ZrNiIr (Imma, no. 74) by HSE (remark: doubtful: it includes the strain energy of another functional's geometry) => enthalpy of mixing ΔH_mix from the Fd-3m end members ZrNi2 and ZrIr2 -125.2 meV atom⁻¹